rhombohedral BiSbSeTe2 [R3m, rhombohedral], nanosheet, number of layers: 3 by revPBE+D3(BJ) (remark: doubtful) → ionization potential 4.83 eV
ordered AlTe0.25Se0.25S0.5, nanosheet by DFT-r2SCAN (remark: doubtful) → electron affinity (EA) 3.80 eV
(001) MoSi2-type Ti2Zn surface, thickness t = 10.7 Å by DFT-PBEsol → mean distance to the closest neighbouring atom 2.702 Å, separation of the film's two opposite outermost atomic planes 8.706 Å, minimum nearest-neighbour distance 2.674 Å
trigonal ordered CuIn0.5Ga0.5O2 [P-3m1, trigonal] by DFT-HSE06 → theoretical widest band gap in the vicinity of the Fermi level 1.786 eV, theoretical gap between the highest occupied and lowest unoccupied levels 1.786 eV
(100) orthorhombic Rb2PtS2 surface [Immm, orthorhombic], thickness t = 5.5 Å by DFT-PBE → mean distance to the closest neighbouring atom 2.685 Å, separation of the film's two opposite outermost atomic planes 4.451 Å, minimum nearest-neighbour distance 2.272 Å
(11-20) rhombohedral AgAlTe2 surface [R-3m, rhombohedral], thickness t = 8.2 Å by PBE+D4 → ionization potential 5.54 eV
(11-20) trigonal Ge2Sn surface [P-3m1, trigonal], 4.2 Å slab, dangling bonds saturated with H by DFT-PBEsol → surface energy γ relative to the bulk crystal and gas-phase H2 0.364 J/m²
(010) orthorhombic KScBr4 surface [Cmmm, orthorhombic], thickness t = 5.3 Å by DFT-PBEsol → surface energy γ 0.07 J/m²
(10-11) hexagonal Ta2NbC3 surface [P-62m, hexagonal], thickness t = 7.5 Å by DFT-PBEsol → mean distance to the closest neighbouring atom 2.059 Å, separation of the film's two opposite outermost atomic planes 6.764 Å, minimum nearest-neighbour distance 1.982 Å
(101) tetragonal BaMn2Sb2 surface [I4/mmm, tetragonal], thickness t = 4.2 Å by DFT-PBEsol (remark: not the ground state; doubtful) → DOS within ~0.2 eV of E_F 0.835 states/eV per atom
TiNbRu2 [Fm-3m], (110) surface, 6.6 Å film by DFT-PBEsol → work function 4.59 eV
(001) rock salt AgCl surface, thickness t = 10.9 Å by DFT-r2SCAN → ionization potential 5.62 eV; vs observed: AgCl (Fm-3m): ionisation energy = 6 eV (photoemission threshold)
(111) L12 MnPt3 surface, thickness t = 8.9 Å by PW91 → magnetic moment per atom 1.12 μB/atom
rhombohedral LuYO2F2 [R3m, rhombohedral], Se-for-F substitution (Se_F) (next to 3 F, 1 Lu, 3 O and 3 Y), on 1 of 8 sublattice sites by AM05 → total magnetic moment per cell 1 μ_B, maximum local spin moment 0.572 μ_B
K2Te [Fm-3m], (111) surface, 14.3 Å film by HSE06@PBE → theoretical minimum direct band gap 2.809 eV
TiAs [P63/mmc], (11-20) surface, 9.1 Å film by r2SCAN+rVV10 → work function 4.35 eV
InAs, (001)-oriented film, around 14 Å in thickness by DFT-PBEsol → DOS within ~0.2 eV of E_F 0.642 states/eV per atom
filled skutterudite LaFe4P12, Mn-for-Fe substitution (Mn_Fe), 25% Mn-doped by DFT (LDA) → DOS within ~0.4 eV of E_F 0.346 states/eV per atom, spin polarization around the Fermi energy -58.13 %, total magnetic moment per cell 1.838 μ_B, maximum local spin moment 2.026 μ_B
trigonal Al3P2As [P3m1, trigonal], neutral P self-interstitial (P_i), -1.2% equibiaxial strain in (0001) ∥ cubic {111}, supercell size: 24 atoms, pure elemental reservoirs by rSCAN (remark: doubtful: it includes the strain energy of another functional's geometry) → defect formation enthalpy ΔH_f 3.77 eV
B2 PtAl [Pm-3m], (110) surface, 6.6 Å film by DFT-PBE → work function 4.70 eV
rhombohedral TaS2 [R-3m, rhombohedral] by PBE+D3(BJ) → DOS within ~0.2 eV of E_F 0.474 states/eV per atom, average Fermi velocity 5.448 10⁵ m/s
tetragonal Ta2Ga3 [P4/m, tetragonal] by DFT-PBEsol → lattice parameter a 6.309 Å, unit-cell edge length c 3.982 Å, mass density 11.96 g/cm³, mean distance to the closest neighbouring atom 2.631 Å, minimum nearest-neighbour distance 2.602 Å
trigonal Si12CN15 [P3, trigonal] by PBEsol0 (remark: doubtful) → theoretical widest band gap in the vicinity of the Fermi level 3.328 eV
(110) bcc Fe surface, thickness t = 10.0 Å by DFT-PBE (remark: doubtful) → spin polarization around the Fermi energy -0.34 %
(11-20) α-NaFeO2 surface [R-3m, rhombohedral], thickness t = 9.2 Å by DFT-PBE (remark: not the ground state) → maximum local spin moment 3.741 μ_B
trigonal Al8N5P3 [P3m1, trigonal], Pb-for-Al substitution (Pb_Al) (site 5 of 8), 4.17% Pb-doped by DFT (LDA) → DOS within ~0.4 eV of E_F 0.055 states/eV per atom
trigonal NbW2Mo3C6 [P3m1, trigonal] by TPSS → DOS within ~0.4 eV of E_F 0.284 states/eV per atom
orthorhombic MgZnSiO4 [I2_12_12_1, orthorhombic], Al-for-Zn substitution (Al_Zn), on 1 of 4 sublattice sites by PBE+D3 → theoretical widest band gap in the vicinity of the Fermi level 3.245 eV, theoretical gap between the highest occupied and lowest unoccupied levels 0.000 eV
PdNi2 [P-3m1], (10-10) surface, 6.9 Å film by DFT-PBE → magnetic moment per atom 0.60 μB/atom
orthorhombic W2Mo [Fmmm, orthorhombic] by DFT-PBE → DOS within ~0.2 eV of E_F 0.520 states/eV per atom, average Fermi velocity 7.202 10⁵ m/s
cubic Sn3PbS4 [Pm-3m, cubic] by revPBE (remark: doubtful: it includes the strain energy of another functional's geometry) → excess enthalpy over a mechanical mixture of Fm-3m PbS and Fm-3m SnS 5.373 meV per atom
tetragonal Ba2WTeO8 [I-4, tetragonal] by SevenNet-0 (machine-learned potential) → shear modulus (VRH average) 20.14 GPa, Young's modulus (Voigt–Reuss–Hill average) 53.76 GPa, ω_max(Γ) of the simulation cell 853.7 1/cm, excess enthalpy over a mechanical mixture of I41/a BaWO4 and I41/a BaTeO4 -3.429 meV per atom, Poisson's ratio ν_H in the Hill approximation 0.335, aggregate compressional wave velocity V_P 3.814 km s⁻¹